DFT results

We ran DFT-PBEsol on the (0001) surface of trigonal Te (space group P3121) (6.0 Å film) (remark: doubtful) and found that its mean NN distance is 3.031 angstrom and its shortest interatomic distance is 3.031 angstrom.
We ran DFT-PBEsol on a (10-10)-oriented hcp Cd surface (12.7 Å film) and found that its mean NN distance is 2.926 angstrom, its film thickness t from the outermost nuclear positions is 10.57 angstrom and its shortest interatomic distance is 2.926 angstrom.
We ran DFT-PBEsol on a (11-20)-oriented wurtzite CdO surface (5.5 Å film) and found that its mean NN distance is 2.129 angstrom, its film thickness t from the outermost nuclear positions is 3.687 angstrom and its shortest interatomic distance is 2.102 angstrom.
When a (010)-oriented orthorhombic TiHfO4 surface (space group P2_12_12) (7.6 Å film) is calculated with DFT (r2SCAN), the mean NN distance is 1.912 angstrom, the film thickness t from the outermost nuclear positions is 6.665 angstrom and the shortest interatomic distance is 1.804 angstrom.
When a 2D form of rhombohedral Sb2SeTe2 (space group R3m) (2 layers) is calculated with PBE+D3(BJ), the mean NN distance is 2.951 angstrom, the geometric thickness (center to center of the outermost atoms) is 17.05 angstrom and the average spacing between adjacent layers is 9.790 angstrom.
When a (0001)-oriented trigonal SnO2 surface (space group P3_121) (10.4 Å film) is calculated with DFT-PBEsol, the mean NN distance is 1.943 angstrom, the film thickness t from the outermost nuclear positions is 8.169 angstrom and the shortest interatomic distance is 1.920 angstrom.
When a (110)-oriented bcc W surface (13.4 Å film) is calculated with DFT-PBEsol, the mean NN distance is 2.688 angstrom, the film thickness t from the outermost nuclear positions is 11.01 angstrom and the shortest interatomic distance is 2.665 angstrom.
When a (100)-oriented tetragonal GaIn2Sb3 surface (space group I-4m2) (9.2 Å film) is calculated with DFT-PBE, the mean NN distance is 2.780 angstrom, the film thickness t from the outermost nuclear positions is 7.560 angstrom and the shortest interatomic distance is 2.681 angstrom.